Calculated properties

MACE-MPA-0 (machine-learned potential) run on Hf4Bi2SbP (P-3m1, no. 164) finished: bulk modulus B_0 = 109 GPa
MACE-MPA-0+D3(BJ) (machine-learned potential) run on ZnSi2O5 (Cmcm) finished: bulk modulus B_0 = 185 GPa
PBEsol run on Hf5Zr2C7 (I4/mmm, no. 139) finished: bulk modulus B_0 = 246 GPa
PET-OMAD-S (machine-learned potential) run on HfZr4Al (Amm2, no. 38) finished: bulk modulus B_0 = 97 GPa